Calculated properties

rev-vdW-DF2 run on 5-layer stack of WS2 in AbA BcB CbC BcB AbA stacking, stacking written from the bottom layer up, anion sites capitalized (remark: not checked against measurements) finished: valence band maximum relative to the vacuum above = -5.313 eV, conduction band minimum relative to the vacuum above = -4.245 eV
optB86b-vdW run on 5-layer stack of WSe2 in AbA BcB CaC BcB CaC stacking, stacking written from the bottom layer up, anion sites capitalized (remark: not checked against measurements) finished: valence band maximum relative to the vacuum above = -5.078 eV, conduction band minimum relative to the vacuum above = -3.995 eV
r2SCAN+rVV10 run on stack of MoSe2, WSe2 and WSe2 (bottom to top) in AbA BaB CbC stacking, bottom-up stacking notation, uppercase anions, strained into a commensurate 1×1 cell (remark: not checked against measurements) finished: valence band maximum relative to the vacuum above (at Γ) = -5.107 eV, share of the valence band maximum on layer 1 from the bottom = 16 %, share of the valence band maximum on layer 2 from the bottom = 62 %, share of the valence band maximum on layer 3 from the bottom = 22 %, conduction band minimum relative to the vacuum above (at K) = -3.919 eV, share of the conduction band minimum on layer 1 from the bottom = 100 %
rev-vdW-DF2 run on bilayer 3R-MoSe2 with stacking sequence AbA-BcB from bottom to top, under +1% biaxial strain, stacking listed bottom to top, anions in uppercase (remark: not checked against measurements) finished: valence band maximum relative to the vacuum above = -5.314 eV, conduction band minimum relative to the vacuum above = -4.213 eV
DFT (LDA) run on stack of α-In2Se3 (fourfold side down), α-In2Se3 (fourfold side up) and α-In2Se3 (fourfold side down) (bottom to top) in AbBcA CaBbC AbBcA stacking, stacking written from the bottom layer up, anion sites capitalized (remark: not checked against measurements) finished: valence band maximum relative to the vacuum above = -6.416 eV, conduction band minimum relative to the vacuum above = -6.070 eV
rev-vdW-DF2 with spin-orbit coupling run on 2L BN (parallel, Ab/Bc), 1 GPa out-of-plane compression, bottom-to-top site notation, anions capitalized (remark: not checked against measurements) finished: valence band maximum relative to the vacuum above (at K) = -5.883 eV, share of the valence band maximum on layer 1 from the bottom = 100 %, share of the valence band maximum on layer 2 from the bottom = 0.00 %, conduction band minimum relative to the vacuum above (at M) = -1.462 eV, share of the conduction band minimum on layer 1 from the bottom = 35 %, share of the conduction band minimum on layer 2 from the bottom = 65 %
optB86b-vdW run on a stack of MoS2, MoS2 and WS2 (bottom to top) in AbA CaC AbA stacking, sites lettered from the bottom, anions in capitals, strained to a common lattice (remark: not checked against measurements) finished: valence band maximum relative to the vacuum above = -5.529 eV, conduction band minimum relative to the vacuum above = -4.415 eV
rev-vdW-DF2 with spin-orbit coupling run on 5-layer stack of MoS2 in AbA BcB AbA BcB CbC stacking, stacking written from the bottom layer up, anion sites capitalized (remark: not checked against measurements) finished: valence band maximum relative to the vacuum above (at Γ) = -5.550 eV, share of the valence band maximum on layer 1 from the bottom = 6 %, share of the valence band maximum on layer 2 from the bottom = 28 %, share of the valence band maximum on layer 3 from the bottom = 35 %, share of the valence band maximum on layer 4 from the bottom = 26 %, share of the valence band maximum on layer 5 from the bottom = 6 %